Computed values

## La₂Zn₃Ag₅ (No. 5)
PET-OMat-S (machine-learned potential) results
remark: doubtful: the cell and its end members may not have kept one structure
energy of mixing from LaZn4 and LaAg4 in the Cmcm structure: -16.62 meV/atom